Calculated properties

formula	system	functional	remark	potential energy with respect to the substrate at rest and the projectile at infinite separation [eV]
bare W(100)	one impact of a neutral 25 eV He atom, incident along the normal, on a line that passes 1.41 Å from W at the top and 1.74 Å from W at the top, slab at 0 K, at the moment of the greatest force on the projectile	PBEsol on r2SCAN geometries	not checked against measurements; one trajectory, not a mean	19.57